Simulation summary

| compound | symmetry | case | theory | typical Ir–Ir nearest-neighbor distance [Å] | typical separation of Ir from its nearest Ta neighbour [Å] | typical Ta–Ta nearest-neighbor distance [Å] |
|---|---|---|---|---|---|---|
| Ta | Im3̄m, #229 | random substitution of tantalum by iridium, 3.0 defects per 100 lattice sites | PBEsol | 4.71 | 2.77 | 2.81 |